At the rev-vdW-DF2//r2SCAN+rVV10 level, the reaction HfCp(NMe2)3 → C11H22HfN3* + H* (by C-H scission; HfCp(NMe2)3 = (cyclopentadienyl)tris(dimethylamido)hafnium) at a full inhibitor layer of butanal (bound by butanal → C4H7O* + ½ H2; 3.8 per nm²) on bare Ru(0001) (1.57 nm² cell) (remark: not checked against measurements; a product has no bond to the surface, and might desorb) shows a ΔE, separated reactants → adsorbed products of -0.05 eV.
According to scalar-relativistic LDA, an isolated pair of neutral C and Ne atoms (lowest electronic state found, head-on collision, by centre-of-mass energy) (remark: not checked against measurements) has a r<sub>min</sub> at 1 eV of 1.504 angstrom, a r<sub>min</sub> at 3 eV of 1.268 angstrom, a r<sub>min</sub> at 10 eV of 1.005 angstrom, a r<sub>min</sub> at 30 eV of 0.796 angstrom, a r<sub>min</sub> at 100 eV of 0.591 angstrom and a r<sub>min</sub> at 300 eV of 0.4181 angstrom.
According to HSE06, Hf<sub>0.5</sub>Zr<sub>0.5</sub>O<sub>2</sub>:(V,N) in the polar Pca2₁ phase, 12.5% cation-site V and 6.25% anion-site N (stress-free, Hf<sub>14</sub>Zr<sub>14</sub>V<sub>4</sub>O<sub>60</sub>N<sub>4</sub> SQS supercell, one configuration) (remark: not checked against measurements; the polar phase is strongly distorted; uncertain, as one strain is very soft) has a Hill-averaged bulk modulus of 153 GPa and a Hill shear modulus, G<sub>H</sub> of 72 GPa.
According to PBE0-D3(BJ)//ωB97X-D3(BJ), the gas-phase dissociation CaCl2 → CaCl + Cl (remark: not checked against measurements) has a bond dissociation energy at 0 K of 4.85 eV.
At the PBEsol level, polar orthorhombic (Pca21) HfO<sub>2</sub> (+1% biaxially strained (011) film, homogeneous polarization reversal, O ions traversing the metal planes, Pbcm path) (remark: the same calculation in r2SCAN+rVV10 missed its lab check; real films switch at far lower fields) shows an intrinsic E<sub>c</sub> from the steepest slope of the path (forward) of 17.6 MV/cm and an intrinsic coercive field from the maximum slope of the switching path, backward of 17.6 MV/cm.
At the ωB97M-V/SMD//B3LYP-D4 level, the aqueous oxidation of the Si-Si bond of Si(OH)3-SiH3 (a cluster model of silicon) by H2O2 with H3O⁺ (stepwise oxidation by 1 molar preassociated etchant with 3 added explicit waters) (remark: this method missed its lab check) shows an electronic complexation energy (reactant complex minus separated reactants) of -47.7 kJ/mol, a relative electronic energy of TS1 (Si–O formation and 2 H transfers, separated reactants taken as zero) of 21.8 kJ/mol, an electronic energy of the intermediate adduct with respect to the isolated reactants of 3.0 kJ/mol, an electronic energy of the second transition state relative to the separated reactants (Si-O forms, Si-Si breaks, O-O breaks and 2 H transfers) of 37.6 kJ/mol and an electronic energy of the post-reactive complex measured from the reactants at infinite separation of -604.6 kJ/mol.
At the ωB97X-D3(BJ) level, gaseous MoO2(OSiH2OSiH2OSiH2Br)Br shows a magnitude of the dipole moment of 2.15 D.
At the rev-vdW-DF2 level, Ag in place of one Si atom in the top plane of the Si-terminated MnP-type RhSi(011) surface (indices refer to a cell with b < a < c) shows a height of the silver atom over the uppermost atoms of the pristine surface of 0.71 angstrom, an Ag displacement from the ideal lattice site of 0.71 angstrom, a distance between Ag and the closest Rh atom of 2.72 angstrom, a distance between Ag and the closest Si atom of 2.81 angstrom, a net Bader charge of Ag of 0.04 e and a maximum host-atom displacement Δr<sub>max</sub> of 0.15 angstrom.